Simulation summary

1. half-Heusler DyPtBi, -0.75% equibiaxial strain in (001): PBE density 12.18 g/cm^3, ⟨dNN⟩ 2.927 Å, minimum first-shell coordination distance d_min of Dy 2.927 Å, maximum distance from Dy to its first-shell neighbors 2.927 Å, lattice strain perpendicular to the (001) planes 0.661 %
2. L12 NiAu3, ε_[110] = +1.5%, uniaxial: PBEsol density 17.20 g/cm^3, ⟨dNN⟩ 2.800 Å, minimum first-shell coordination distance d_min of Au 2.800 Å, maximum distance from Au to its first-shell neighbors 2.849 Å, mean lateral strain ε_lat -0.631 %
3. tetragonal CaTiO3 (I4/mcm): PBEsol density 4.071 g/cm^3, ⟨dNN⟩ 2.037 Å, a-axis length 5.345 Å, c lattice constant 7.763 Å, average nearest-neighbor distance at the 12-coordinate Ca site 2.710 Å; vs measured: a = 5.498, c = 7.783 Å (tetragonal, high-temperature phase, between 1498 and 1634 K); CaTiO3 (orthorhombic perovskite, Pnma): density 4.03 g/cm³ (from X-ray cell)
4. WSiO4 (P-421m): PBE density 7.977 g/cm^3, ⟨dNN⟩ 1.817 Å, a-axis length 4.343 Å, c lattice constant 6.090 Å, average nearest-neighbor distance at the 6-coordinate W site 2.032 Å
5. half-Heusler CoMnSb: PBEsol density 8.327 g/cm^3, ⟨dNN⟩ 2.480 Å, a-axis length 5.728 Å, average nearest-neighbor distance at the 8-coordinate Co site 2.480 Å; vs measured: a = 5.899 Å (C1)
6. VPtS2Se2 (No. 156): PBE+D3(BJ) density 6.756 g/cm^3, ⟨dNN⟩ 2.449 Å, a-axis length 3.515 Å, c lattice constant 10.75 Å, average nearest-neighbor distance at the 6-coordinate V site 2.415 Å
7. InSb-I: PBEsol density 5.690 g/cm^3, ⟨dNN⟩ 2.820 Å, a-axis length 6.512 Å, average nearest-neighbor distance at the 4-coordinate Sb site 2.820 Å; vs measured: density 5.7751 g/cm³ (zincblende, 300 K), a = 6.48 Å (cubic)
8. ordered W0.25Mo0.75S2 (No. 63): PBE+D3(BJ) density 5.823 g/cm^3, ⟨dNN⟩ 2.399 Å, a-axis length 6.300 Å, unit-cell parameter b 10.91 Å, c lattice constant 12.08 Å